Calculated properties

At the TASK level, monoclinic TiScNa2O4 (P2/m, #10) (biaxially strained by +2.4% in the (001) plane) shows a magnetic moment per atom of 0.12 μB/atom.

At the DFT-LDA level, triclinic C4H20B4Cl2P2O6 (P-1, #2) (remark: doubtful) shows a harmonic mean of the directional hole effective masses of 3.621 mₑ.